Simulation summary

[transition-state theory on HSE06-D3(BJ)//r2SCAN+rVV10] non-crystalline SiO2 with 4.1 surface OH groups per square nanometer, reaction O-H* + WF6 → O-WF5* + HF at a full inhibitor layer of acetic acid (bound by AcOH + OH* → C2H3O2* + H2O; 3.4 per nm²), in-plane cell area 1.45 nm², pressure of the gas 10 Pa (remark: not checked against measurements; one patch of a glass that a learned potential made; the slab has a lower form; with estimated vibrations): base-10 logarithm of the unimolecular rate constant from the adsorbed state in s⁻¹ at 400 °C = -4.7
[r2SCAN + dilute-defect thermodynamics] tetragonal AlRe2 in I4/mmm, Re on the Al site (remark: not checked against measurements): E_f^eff (300 °C, stoichiometric) = 1.39 eV, effective formation energy at 300 °C with 0.2 at.% excess Al = 2.77 eV, effective formation energy at 300 °C with 0.2 at.% excess Re = 0.00 eV
[LAK on r2SCAN geometries] a-InGaO (In:Ga = 1:5), Ga atom (neighbours O at 1.81, 1.84 and 1.87 Å; nearest metal Ga at 2.80 Å; 1.69 Å from the defect) with the most spin in its sphere at an O vacancy (charge +1; the missing O was bonded to 3 Ga; nearest metals Ga at 1.7 Å, Ga at 1.9 Å, Ga at 2.3 Å, In at 3.5 Å and Ga at 3.7 Å) (remark: not checked against measurements; a learned potential made the glass; the isotropic part lacks core polarization; this form is never the stable one in HSE06): isotropic component of the ⁶⁹Ga hyperfine coupling tensor = 1222 MHz, principal value of A(⁶⁹Ga) with the smallest magnitude = 1152 MHz, ⁶⁹Ga hyperfine coupling Ayy (intermediate-magnitude principal value) = 1155 MHz, largest-magnitude principal value of the ⁶⁹Ga hyperfine tensor = 1361 MHz
[a collision-limit estimate on r2SCAN-D4//PBE0-D3(BJ) with Lindemann falloff] gas-phase reaction AlH(CH3)Br → Al(CH3)Br + H (remark: not checked against measurements): upper bound on the rate constant as log10(k/s⁻¹), 300 °C, 100 Pa N2 = -13.9
[PBE0-D3(BJ)//ωB97X-D3(BJ)] the gas-phase dissociative electron attachment e⁻ + PtOF2 → PtF2⁻ + O (remark: not checked against measurements): reaction threshold energy from thermochemistry at 0 K = -0.58 eV
[DD-RSH-CAM] tetragonal BaO3Ti, Si at an interstitial site (remark: the perfect host is probably unstable at 0 K; a lower state may be missing; a charge may not be stable; this method missed its lab check): (4+/3+) thermodynamic transition level above the valence band edge = 4.25 eV, (4+/3+) thermodynamic transition level below the conduction band edge = 0.10 eV, (3+/2+) thermodynamic transition level above the valence band edge = 4.35 eV, (3+/2+) thermodynamic transition level below the conduction band edge = 0.01 eV
[PBE0-D3(BJ)//ωB97X-D3(BJ)] I-atom loss on electron ionization of gaseous CHFClI (products: CHFCl⁺ + I + 2 e⁻): reaction threshold energy from thermochemistry at 0 K = 10.51 eV
[PBEsol at r2SCAN's lattice] diamond cubic Si in Fd-3m, N on Si's site next to interstitial O, charge -1, C1 symmetry, local vibrational mode: the 2nd highest of 4: harmonic mode frequency ω (64-site supercell, Brillouin zone sampled at one point) = 748 cm^-1
[r2SCAN+rVV10//rev-vdW-DF2] cleavage of adsorbed cyclo[CH(SiCl3)CHCHCHCH] into adsorbed cyclopentadienyl and adsorbed SiCl3 on the Si-terminated NiSi2(111) surface (remark: the same calculation in rev-vdW-DF2 missed its lab check): activation barrier relative to the adsorbed reactant = 1.58 eV, transition-state energy relative to the gas-phase reactant = -0.07 eV
[harmonic transition-state theory on RPBE//rev-vdW-DF2] reaction Sc(acac)3* → Sc(CH3C(O)CHC(CH2)O)(acac)2* + H* on Al/Sc-terminated Al3Sc(111), acac: acetylacetonate (remark: the reactant is unbound in this method, so this means little): log10 of the forward rate coefficient in s⁻¹ at 200 °C = 1.3, log10 of the forward rate coefficient in s⁻¹ at 300 °C = 3.1, log10 of the forward rate coefficient in s⁻¹ at 400 °C = 4.4
[DFT (r2SCAN)] glassy InGaZnO4, Ga atom (bonded to 5 O; to 6 O without the defect; 2.08 Å from the defect) at an O vacancy (charge +2; the missing O was bonded to 1 In, 1 Ga and 1 Zn; nearest metals Ga at 2.1 Å, Zn at 2.1 Å, In at 2.5 Å, Ga at 3.0 Å and Zn at 3.4 Å) (remark: not checked against measurements; a learned potential made the glass; without the cell's charged background, about 0.2 eV higher per unit of positive charge; with the core hole its sign may differ): initial-state Ga 1s core-level binding energy shift relative to the Ga average in the defect-free film = 0.23 eV, change in the atom's initial-state Ga 1s binding energy on introducing the defect = 0.69 eV
[ωB97X-D3(BJ)] transition state of the gas-phase ligand exchange Mo(N(CH3)2)4 + BH3 → MoH(N(CH3)2)3 + BH2N(CH3)2, triplet-state reaction, step 2 out of 2: Nα − Nβ on the first reactant fragment = 1.91
[RPBE at r2SCAN's lattice] beta-Ga2O3 in C2/m, Be on Ga's site next to C on O's site, charge +3, at a 6-fold site of Ga and a 4-fold site of O, C1 but nearly Cs symmetry, local vibrational mode: the 2nd highest of 3 (remark: its lab check passed, but had no case like this): mode frequency (harmonic) = 1228 cm^-1
[ωB97X-D3(BJ)] gaseous TeCl(NH2), name: amidochlorotellurium: zero-point energy = 0.745 eV, lowest harmonic vibrational wavenumber = 174 cm^-1, largest harmonic wavenumber = 3684 cm^-1
[DFT (r2SCAN)] Al-doped tetragonal (P42/nmc) Hf0.5Zr0.5O2 with Al on 18.8% of cation sites and compensating vacancies on 4.69% of O sites, stress-free, Hf13Zr13Al6O61 SQS supercell, one configuration (remark: not checked against measurements; the tetragonal cell is distorted, and is tetragonal only on average): shortest lattice parameter of the pseudocubic cell = 5.015 Å, intermediate pseudocubic lattice parameter = 5.040 Å, longest pseudocubic axis = 5.162 Å
[hybrid DFT (HSE06)] N on O's site in amorphous In-Ga-Zn oxide (In:Ga:Zn = 4:1:1), at an O site originally bonded to Ga at 1.82 Å, In at 2.11 Å, In at 2.17 Å (remark: a learned potential made the glass; not checked against measurements, and a related check on crystals missed; one site in one model): energy of reaction of ½N2 with the oxygen vacancy of charge 0 to give a filled site of charge -1 (Fermi level at the bottom of the conduction band, negative if energetically favourable) = 0.98 eV, energy of reaction of ½N2 with the oxygen vacancy of charge +2 to give a filled site of charge -1 (Fermi level at the bottom of the conduction band, negative if energetically favourable) = 1.82 eV
[RPBE on r2SCAN geometries] substitutional Rh on the Ta site in amorphous Ta4N, averaged over the different sites (remark: not checked against measurements; a learned potential made the glass; sites were chosen for an easy hop of the host's atom): E_bind to an adjacent Ta vacancy (> 0 for attraction) = -0.05 eV, activation barrier for a jump into an adjacent vacant Ta site = 1.28 eV, activation energy of the vacancy hop relative to that of Ta itself (difference in barriers minus vacancy binding) = 0.43 eV
[ωB97M-V/SMD//B3LYP-D4] the aqueous oxidation of the Ge-S bond of GeH2(OH)-SGeH3 (a cluster model of GeS2) by H2O2, 3 further explicit waters, etchant at 1 mol/L, multistep oxidation (remark: this method missed its lab check): relative electronic energy of the pre-reactive complex (separated reactants set to zero) = -39.2 kJ mol⁻¹, electronic energy of the first intermediate relative to the separated reactants (with the bond whole after the oxidant has split) = -112.1 kJ/mol, electronic energy of TS2 (2 H transfers) relative to the separated reactants = -104.6 kJ mol⁻¹, electronic energy of the second intermediate relative to the separated reactants (with the bond whole after the oxidant has split) = -160.0 kJ/mol, electronic energy of the third intermediate relative to the separated reactants (adduct after the oxidant has split) = -150.4 kJ/mol, electronic energy of the fourth transition state relative to the separated reactants (Ge-S breaks and H transfer) = -137.7 kJ/mol
[r2SCAN on r2SCAN+rVV10 geometries] oxygen vacancy located in the (21-30) 180° domain wall of wurtzite-structure ZnO, IDB* structure, kink-kink separation 2.5 cells, kink-mediated wall motion using the existing kinks, defect charge state q = 0, areal density 1/(89 Å²) on the wall (remark: not checked against measurements): energy barrier for the domain wall to step through the defect in the easier direction = 0.328 eV, domain-wall step barrier through the defect, harder direction = 0.328 eV, overall energy barrier for the domain wall to pass the defect, easier direction = 0.590 eV, overall DW propagation barrier across the defect site (harder direction) = 0.591 eV, domain-wall motion barrier without the defect, for the same wall area = 0.486 eV
[rev-vdW-DF2] N2H4(ads) → NH2NH(ads) + H(ads) on the Ru(0001) surface: dTS(N-H), breaking bond = 1.53 Å, abs(ν_imag) at the TS, rigid slab = 1205 cm^-1, net Bader charge on the adsorbate in the activated complex = -0.17 e, ΔE_ZPE‡ for the forward reaction = -0.26 eV
[TASK on r2SCAN geometries] β-Ga2O3 (C2/m) with Zr on 2.5% of the Ga sites (9.5×10²⁰ cm⁻³), periodic array of neutral dopants, site beside 6 O, at the undoped r2SCAN lattice, no spin-orbit coupling (remark: not checked against measurements): n/ND = 1
[a mean-field microkinetic model on RPBE//rev-vdW-DF2 (worse than guessing on published processes)] Ir thermal ALD on Ir(111) with IrCl(CO)3 as the precursor and H2 as the co-reactant, doses: 10 Pa for 2 s then 100 Pa for 10 s, with 5 s purges (remark: this model missed its lab check; the model has no sink for the precursor's carbon, so any that stays limits growth; no growth of Ir; that may be false, as this functional puts deposition too far uphill): net Ir growth per cycle at 100 °C = 0.00 atoms/nm²
[optB88-vdW//r2SCAN+rVV10] non-crystalline HfO2 with 6.7 surface OH groups per square nanometer, reaction O-H* + MoCl5 → O-MoCl4* + HCl at a full inhibitor layer of aniline (bound by aniline + OH* → C6H6N* + H2O; 4.2 per nm²), slab cell with a surface area of 1.19 nm² (remark: not checked against measurements; one patch of a glass that a learned potential made): TS energy relative to separated reactants = 1.73 eV, inhibitor-induced shift in transition-state energy (inhibited minus uninhibited surface, each at its best site) = 3.61 eV, reaction energy from the separated reactants to the adsorbed products = 0.17 eV, ΔEr for non-interacting reactants going to non-interacting products = 0.60 eV
[LAK on r2SCAN geometries] a-InZnO (In:Zn = 2:1), O atom (bonded to 4 In at 2.14 to 2.25 Å), pristine structure from quench run 2 (remark: such values missed their lab check; a learned potential made the glass): oxygen-17 quadrupolar coupling C_Q = -1.75 MHz
[r2SCAN+rVV10] a-Si3N4 surface bearing 4.3 NH2 groups and 4.3 NH groups per nm², reaction Mo(MeCp)(CO)2(NO) → Mo(MeCp)(CO)(NO)* + CO (Mo(MeCp)(CO)2(NO) = dicarbonyl(methylcyclopentadienyl)(nitrosyl)molybdenum) at a full inhibitor layer of acetic acid (bound by AcOH + NH2* → C2H3O2* + NH3; 4.3 per nm²), slab cell with a surface area of 1.16 nm² (remark: an unconfirmed saddle; one patch of a glass that a learned potential made; the slab has a lower form): Bader charge on the reacting N atom in the transition state = -1.89 e, Bader charge on the reacting Mo atom in the transition state = 1.61 e, Bader charge on the reacting C atom in the transition state = 1.04 e
[r2SCAN+rVV10] bare Rh(111) surface, O atom (in O3Ru; bonded to Ru) of reacted RuO4 (split into O3Ru (on Rh) and O (on Rh)), adsorbed at an areal density of 1.01/nm² (remark: other products may be lower): O–Ru bond length = 1.67 Å, height above the topmost non-hydrogen atom of the adsorbate-free surface = 3.3 Å
[DFT (r2SCAN)] tetragonal Al2Cu in I4/mcm, Ga diffusing by the vacancy mechanism, Al-site substitutional–vacancy pair, vacancy also on the Al site: Q_Bader(Ga), lowest-energy state = -0.32 e, local magnetic moment on Ga in the most stable configuration = 0.0 μB, relaxation volume in the lowest-energy state = -3.0 Å^3, shortest Ga–Cu interatomic distance in the most stable configuration = 2.55 Å, shortest Ga–Al interatomic distance in the most stable configuration = 2.62 Å
[CCSD(T)//ωB97X-D3(BJ)] the gas-phase ion-pair formation e⁻ + Si(SiH3)Cl2 → Si(SiH3)Cl⁺ + Cl⁻ + e⁻ (remark: not checked against measurements): reaction threshold energy from thermochemistry at 0 K = 8.17 eV
[PBE0-D3(BJ)//ωB97X-D3(BJ)] gas-phase DI process e⁻ + RuF3(NH2) → 2e⁻ + RuF3⁺ + NH2 (remark: not checked against measurements; a ground state's spin is unsure): reaction threshold energy from thermochemistry at 0 K = 13.09 eV
[ωB97M-V//ωB97X-D3(BJ)] gaseous SF5Cl, name: chloropentafluorosulfur (remark: not checked against measurements): ionization energy without geometry relaxation = 12.73 eV, VEA = 0.74 eV, VDE of the anion = 4.38 eV
[transition-state theory on CCSD(T)//PBE0-D3(BJ)] gas-phase reaction InMe2(NHEt) → InHMe2 + HN=CHMe (remark: not checked against measurements): log10 k_uni (s⁻¹) in the high-pressure limit at 200 °C = -2.1, log10 k_uni (s⁻¹) in the high-pressure limit at 300 °C = 0.5, log10 k_uni (s⁻¹) in the high-pressure limit at 400 °C = 2.4
[PBE0-D3(BJ)//ωB97X-D3(BJ)] gaseous Hf(NHMe)4, name: tetrakis(methylamido)hafnium (remark: not checked against measurements): ionization energy without geometry relaxation = 7.59 eV, adiabatic ionization energy (AIE) = 7.16 eV